Calculated properties

With TASK, we obtain for CdAl4Sb4S (R3m) a directional harmonic mean hole mass ⟨1/m_h*⟩⁻¹ of 0.275 m₀.
With PBEsol, we obtain for MgCd2Zn2Se5 (R3m) a directional harmonic mean hole mass ⟨1/m_h*⟩⁻¹ of 0.265 m₀, a polycrystalline shear modulus in the Voigt-Reuss-Hill approximation of 18.39 GPa, an E_Hill of 49.59 GPa, a C11 of 79.51 GPa and a C12 of 43.14 GPa.
With PBEsol, we obtain for HgGa2S2Se2 (C2) a directional harmonic mean hole mass ⟨1/m_h*⟩⁻¹ of 0.275 m₀, a polycrystalline shear modulus in the Voigt-Reuss-Hill approximation of 21.64 GPa, an E_Hill of 54.77 GPa, a VRH Poisson's ratio of 0.266 and a polycrystalline longitudinal sound velocity of 3.473 km/s.
With rev-vdW-DF2+U, we obtain for Ca2FeO3 (Immm) (remark: not the ground state) a directional harmonic mean hole mass ⟨1/m_h*⟩⁻¹ of 2.962 m₀ and a highest spin magnetic moment among all atomic sites of 3.718 Bohr magnetons.
With r2SCAN, we obtain for MgAgAlTe3 (Cm) a directional harmonic mean hole mass ⟨1/m_h*⟩⁻¹ of 0.662 m₀.
With PBEsol, we obtain for NaLi3TiS4 (P-43m) a directional harmonic mean hole mass ⟨1/m_h*⟩⁻¹ of 1.775 m₀, a polycrystalline shear modulus in the Voigt-Reuss-Hill approximation of 8.38 GPa, an E_Hill of 22.55 GPa, a C11 of 48.13 GPa and a C12 of 12.61 GPa.
With PBEsol+D3, we obtain for Cs2SrCl4 (I4/mmm) a directional harmonic mean hole mass ⟨1/m_h*⟩⁻¹ of 2.992 m₀, a polycrystalline shear modulus in the Voigt-Reuss-Hill approximation of 9.16 GPa, an E_Hill of 24.08 GPa, a C11 of 53.02 GPa and a C12 of 5.61 GPa.
Calculations on AuRhO2 (P63/mmc) with PBEsol yield a directional harmonic mean hole mass ⟨1/m_h*⟩⁻¹ of 3.615 m₀, a polycrystalline shear modulus in the Voigt-Reuss-Hill approximation of 49.44 GPa, an E_Hill of 136.6 GPa, a C11 of 249.4 GPa and a C12 of 127.4 GPa.
With rev-vdW-DF2, we obtain for AlSbSiSe (P3m1) a directional harmonic mean hole mass ⟨1/m_h*⟩⁻¹ of 0.320 m₀, a polycrystalline shear modulus in the Voigt-Reuss-Hill approximation of 16.31 GPa, an E_Hill of 40.75 GPa, a C11 of 92.68 GPa, a C12 of 21.60 GPa and a C13 of 11.81 GPa.
With PBEsol, we obtain for AlGaPSb (Cc) a directional harmonic mean hole mass ⟨1/m_h*⟩⁻¹ of 0.200 m₀, a polycrystalline shear modulus in the Voigt-Reuss-Hill approximation of 38.29 GPa, an E_Hill of 96.57 GPa, a largest normal-mode wavenumber at the simulation cell's Brillouin-zone center of 424.1 cm-1, a mixing energy relative to Al2PSb and Ga2PSb in the I-42d structure of 3.429 meV per atom and a VRH Poisson's ratio of 0.261.
With r2SCAN, we obtain for CsKMgSe2 (I-4m2) (remark: doubtful) a directional harmonic mean hole mass ⟨1/m_h*⟩⁻¹ of 2.091 m₀.
Calculations on ScAlN2 (R3m) with PBEsol (remark: doubtful) yield a directional harmonic mean hole mass ⟨1/m_h*⟩⁻¹ of 2.240 m₀.
With mTASK, we obtain for Mg2PbSiP4 (I-4) a directional harmonic mean hole mass ⟨1/m_h*⟩⁻¹ of 0.429 m₀.
Calculations on Hf2P2Se (P-3m1) with AM05 yield a directional harmonic mean hole mass ⟨1/m_h*⟩⁻¹ of 0.607 m₀.
With HSE06+D3(BJ), we obtain for Y2LuF3Br6 (C2/m) (remark: doubtful) a directional harmonic mean hole mass ⟨1/m_h*⟩⁻¹ of 1.276 m₀.
With SCAN+rVV10, we obtain for YAgSe2 (P-421m) a directional harmonic mean hole mass ⟨1/m_h*⟩⁻¹ of 0.534 m₀.
Calculations on KNaSrSn (F-43m) with TASK yield a directional harmonic mean hole mass ⟨1/m_h*⟩⁻¹ of 0.612 m₀.
Calculations on Lu3InC2F4 (Cm) with r2SCAN (remark: doubtful) yield a directional harmonic mean hole mass ⟨1/m_h*⟩⁻¹ of 0.710 m₀.
Calculations on In2Ga3As3P2 (R3m) with r2SCAN yield a directional harmonic mean hole mass ⟨1/m_h*⟩⁻¹ of 0.143 m₀.
With HSE06+D3(BJ), we obtain for Hg4BrCl5I2 (Fmm2) (remark: doubtful: it relaxed to a cell whose proportions differ from the given one's by over 8%) a directional harmonic mean hole mass ⟨1/m_h*⟩⁻¹ of 1.350 m₀, a largest normal-mode wavenumber at the simulation cell's Brillouin-zone center of 264.3 cm-1 and a mixing energy relative to Hg2Br3I and Hg2Cl3I in the Pmm2 structure of 3.084 meV per atom.
With r2SCAN, we obtain for CsKLi2Cl4 (Cmmm) (remark: doubtful) a directional harmonic mean hole mass ⟨1/m_h*⟩⁻¹ of 1.529 m₀.
With LDA, we obtain for MgGa2Se4 (P-42m) a directional harmonic mean hole mass ⟨1/m_h*⟩⁻¹ of 0.774 m₀.
Calculations on NaTlCdSe2 (C2/m) with PBEsol yield a directional harmonic mean hole mass ⟨1/m_h*⟩⁻¹ of 0.464 m₀, a polycrystalline shear modulus in the Voigt-Reuss-Hill approximation of 11.93 GPa, an E_Hill of 31.14 GPa, a VRH Poisson's ratio of 0.305 and a polycrystalline longitudinal sound velocity of 2.663 km/s.
Calculations on Cs6Au2IBr3 (C2) with r2SCAN (remark: doubtful) yield a directional harmonic mean hole mass ⟨1/m_h*⟩⁻¹ of 1.827 m₀.